{"formula": "amorphous SiO₂ (4.1 OH/nm²)", "case": "etch step (*O)Si(OH)3 + H2O(g) → *OH + Si(OH)4(g) (H2O breaking the last Si-O back bond, with a neighbouring group of the surface as the proton's relay; once the site has reacted with 1 H2O), at a site where one Si atom starts bonded to O at 1.61, O at 1.62, O at 1.63, O at 1.64 Å, 1.45 nm² cell", "xc": "r2SCAN+rVV10", "remark": "this method missed its lab check on barriers; one patch of a glass that a learned potential made; one site of one small amorphous model; the surface is metastable, as it has a lower form", "activation energy from the adsorbed state [eV]": 1.24, "energy of the transition state relative to the isolated reactants [eV]": 0.60, "reverse activation energy from the adsorbed products [eV]": 1.08, "overall barrier including desorption (largest rise from any state to a later one) [eV]": 1.49}
{"formula": "H-terminated Si(111) with one H per top-layer Si atom", "case": "reaction Si-H* + MoO2Cl2 → Si-MoO2Cl* + HCl (ligand exchange on a hydrogen-ended surface), 1.15 nm² cell", "xc": "HSE06-D3(BJ)//r2SCAN+rVV10 with a CCSD(T) cluster correction", "remark": "not checked against measurements", "activation energy from the adsorbed state [eV]": 1.48, "reverse activation energy from the adsorbed products [eV]": 0.94, "overall energy barrier including desorption (largest rise from any state to a later one) [eV]": 1.48}
{"formula": "β-Si₃N₄(0001) bearing 6.0 NH₂ groups and 6.0 NH groups per nm²", "case": "reaction N-InMe2* + NH3 + NH3 → N-InMe(NH2)* + CH4 + NH3 (co-reactant's ligand exchange; following N-H* + InMe3 → N-InMe2* + CH4; the grafted In is bonded to one N and two NH2 of the surface), 1.50 nm² cell", "xc": "HSE06-D3(BJ)//r2SCAN+rVV10", "remark": "r2SCAN+rVV10 missed its lab check on barriers", "activation energy from the adsorbed state [eV]": 1.45, "apparent activation energy (TS relative to the separated reactants) [eV]": 0.65, "reverse activation energy from the adsorbed products [eV]": 1.82}
{"formula": "H-terminated Si(001)-(2×1)", "case": "reaction AsH3(g) + H* → AsH2* + H2(g) (exchange with a surface group; the two bonds swap partners) at a surface Ge atom next to Si, 2.36 nm² cell", "xc": "rev-vdW-DF2//r2SCAN+rVV10", "remark": "not checked against measurements", "activation energy from the adsorbed state [eV]": 1.66, "apparent activation energy (TS relative to the separated reactants) [eV]": 1.48, "reverse activation energy from the adsorbed products [eV]": 2.06, "overall energy barrier including desorption (largest rise from any state to a later one) [eV]": 1.66}